Computed values

Within DFT (PBEsol), Ir3 on F-terminated α-Al₂O₃(0001) (bridging F density 15.3 nm⁻²) (lowest-energy structure found, unreacted with the surface) (remark: the same calculation in r2SCAN+rVV10 missed its lab check) is found to have an E_b/n relative to isolated adatoms (positive = attractive) of 3.38 eV, an energy to remove one atom from the cluster as an isolated adatom of 4.67 eV, an energy per atom relative to the bulk metal of 4.94 eV and an E_bind per atom, free-atom reference (positive = stable) of 3.43 eV.
Within r2SCAN+rVV10, N₂H₄ on the clean rutile SnO₂(110) surface (adsorbed without dissociation, 0.78/nm²) (remark: depends on the slab's thickness) is found to have an E_ads (negative for stable adsorption) of -2.54 eV.